DFT results

ScAlO3 (scandium aluminum oxide) (R3c) / r2SCAN+rVV10 / volumetric mass density: 4.12 g/cm3 / decomposition energy ΔEd (compound minus competing phases): 50 meV per atom / cohesive energy: 6.89 eV/atom [measured: ScAlO3 (perovskite, Pnma): density = 4.28 g/cm³]
MnIrSn (F-43m) / r2SCAN / volumetric mass density: 10.52 g/cm3 / decomposition energy ΔEd (compound minus competing phases): 19 meV per atom / cohesive energy: 4.87 eV/atom / total density of states (TDOS) at EF: 0.42 per eV per atom
NaBaBO3 (C2/m) / r2SCAN / volumetric mass density: 4.50 g/cm3 / cohesive energy: 5.71 eV/atom
Ba3ClF5 (P4/mmm) / r2SCAN / volumetric mass density: 4.68 g/cm3 / cohesive energy: 5.15 eV/atom